Ti$_{2}$Ta$_{3}$ (R$\bar{3}$m) by LDA -> cell volume per atom 16.7 Å³/atom
Sn$_{2}$Ge$_{3}$S$_{2}$Se$_{3}$ (R3m), -2.25% strain along the [0001] axis, no transverse cell relaxation by r2SCAN+rVV10 -> strain energy 1.411 meV atom⁻¹, uniaxial stress (tension positive) -0.920 GPa
InLaAg2 (Fm-3m) by PBEsol -> density of electronic states g(E) within roughly 0.2 eV on either side of the Fermi level 0.401 states/eV per atom, mean carrier speed at the Fermi energy 6.168 10⁵ m/s
Al$_{6}$P$_{3}$SbAs$_{2}$ (Cm) by HSE06 -> E$_{f}$ -0.58 eV per atom
Fr2MoCuI6 (Fm-3m) by PBEsol (remark: not the ground state) -> maximum local spin moment 2.393 μB
Pt$_{5}$SiP (P4/mmm) by BLYP -> density of electronic states g(E) within roughly 0.2 eV on either side of the Fermi level 0.446 states/eV per atom
Sc$_{2}$TiGa (P4/mmm) by PBEsol -> elastic tensor component C$_{13}$ 75.07 GPa, elastic tensor component C$_{33}$ 107.7 GPa, elastic tensor component C$_{44}$ 85.01 GPa, unscreened plasma energy averaged over polarisation directions 3.632 eV, free-carrier plasma energy in the ab plane 4.001 eV, c-axis unscreened plasma energy 2.748 eV
TaNbAsP (Pc), (010) plane strained biaxially by +1.5%, remaining dimensions unchanged by r2SCAN -> strain energy 10.55 meV atom⁻¹, mean biaxial stress (tension positive) 6.487 GPa
La$_{6}$Zn$_{3}$Cd (Amm2) by PBEsol -> isotropic aggregate V$_{P}$ 2.961 km/s, transverse sound velocity v$_{t}$ of the polycrystalline aggregate 1.748 km/s, Debye temperature from elastic constants 191.2 K
Li2MgH4 (I4/mmm) by r2SCAN -> E$_{f}$ -0.25 eV per atom
Zn$_{2}$SiO$_{4}$ (zinc silicate) (Cmmm) by PBEsol -> E$_{f}$ -1.93 eV per atom; vs measured: Zn2SiO4 (willemite, R-3): formation enthalpy = -391.9 kcal/mol (298 K)
Ca2OsO6 (P-3) by PBEsol (remark: doubtful) -> static relative permittivity 33.4
Ga$_{6}$P$_{2}$As$_{3}$Sb (P$\bar{4}$m2), (001) plane strained biaxially by +3%, remaining dimensions unchanged by B3PW91 -> theoretical VBM–CBM gap 1.15 eV
RuCu2Ag (F-43m) by TM -> E$_{f}$ 0.51 eV per atom
CsCl-type calcium telluride by PET-OMAD-S (machine-learned potential) (remark: without LO-TO splitting) -> highest-frequency Γ mode without LO–TO splitting 93 1/cm
SrRh$_{2}$B$_{2}$N (I4/mmm), pressure: 10 GPa by r2SCAN -> unit-cell parameter a 3.786 angstrom, cell length c 10.01 angstrom, mass per unit volume 7.618 g/cm^3, mean nearest-neighbor separation 1.883 angstrom, shortest Rh nearest-neighbour distance 2.180 angstrom, longest Rh–neighbour distance in the first coordination sphere 2.180 angstrom